Computed values

We ran r2SCAN on the LaRu2Si2 (001) surface in I4/mmm, #139 (La termination above Si and, on the other side, Si termination above 2 Ru) and found that its avg. surface energy γ_s is 1.46 J/m² and its average tensile surface stress (τ_11 + τ_22)/2 is 0.3 N/m.

We ran r2SCAN on the Nb7S8 (10-11) surface in P3m1, #156 (S termination above Nb3S and, on the other side, S termination above 2 S) and found that its avg. surface energy γ_s is 0.97 J/m² and its average tensile surface stress (τ_11 + τ_22)/2 is 1.6 N/m.

We ran r2SCAN on the (101) surface of Zn2SnSiP4 in I-4 (ending in half a plane of Zn over P) and found that its avg. surface energy γ_s is 1.05 J/m² and its average tensile surface stress (τ_11 + τ_22)/2 is 1.3 N/m.

When the LaPt2In (10-13) surface in P63/mmc, #194 (In termination above LaPt2 and, on the other side, LaPt2 termination above In) is calculated with r2SCAN, the avg. surface energy γ_s is 1.04 J/m² and the average tensile surface stress (τ_11 + τ_22)/2 is 1.2 N/m.